DFT results

PET-MAD-S 1.6+D3(BJ) (machine-learned potential) run on C2H10N2O5 (P21212), at 8 GPa finished: lowest optical phonon frequency at Γ (imaginary shown as negative) = 69.42 cm-1
MACE-MPA-0 (machine-learned potential) run on Cd₁₂Ta (Im3̄, no. 204) finished: lowest optical phonon frequency at Γ (imaginary shown as negative) = 31.80 cm-1
SevenNet-0 (machine-learned potential) run on Hf₂Mg₂O₈Sn (C2/m, no. 12) finished: lowest optical phonon frequency at Γ (imaginary shown as negative) = 77.37 cm-1
PBEsol run on UAs (uranium monoarsenide) (P6₃/mmc, no. 194), started as NiAs type finished: lowest optical phonon frequency at Γ (imaginary shown as negative) = 92.23 cm-1
HSE06 run on Ti₃W₅ (Im3̄m, no. 229) finished: lowest optical phonon frequency at Γ (imaginary shown as negative) = 104.6 cm-1
PBEsol run on AsGaO₂S (P4mm, no. 99) finished: lowest optical phonon frequency at Γ (imaginary shown as negative) = -172.8 cm-1, relative permittivity ε_r (electronic contribution, averaged over directions) = 8.977, polarization-averaged long-wavelength refractive index = 2.996, linear birefringence (e-ray index minus o-ray index) = -0.615
PET-OMat-S (machine-learned potential) run on AlIrMoRh (Pmmm, no. 47) finished: lowest optical phonon frequency at Γ (imaginary shown as negative) = -74.88 cm-1
HSE12s run on MgRhSc₂ (P4/mmm, no. 123) finished: lowest optical phonon frequency at Γ (imaginary shown as negative) = 131.6 cm-1